First-principles data

At the r2SCAN level, monoclinic AuCuNa4As2 (C2/m, No. 12) (calculated at 300 K) shows a phonon frequency at which cumulative κ_lat reaches 50% of the total of 35 cm-1 and a phonon frequency at which cumulative κ_lat reaches 90% of the total of 125 cm-1.

According to r2SCAN, cubic Zn2Hg2OF6 (Fd-3m, No. 227) (calculated at 300 K) has a phonon frequency at which cumulative κ_lat reaches 50% of the total of 38 cm-1 and a phonon frequency at which cumulative κ_lat reaches 90% of the total of 227 cm-1.